Calculated properties

Q: What does DFT-PBEsol give for Mg GB diffusion in fcc Al (along the Σ7 (321)[-111] symmetric tilt GB) (remark: the same calculation in r2SCAN missed its lab check; may depend on the cell's width)?
A: The migration barrier of the Mg interstitial or interstitialcy (along [-111]) is 0.85 eV and the migration barrier of the Mg interstitial or interstitialcy (along [1-45]) is 0.85 eV.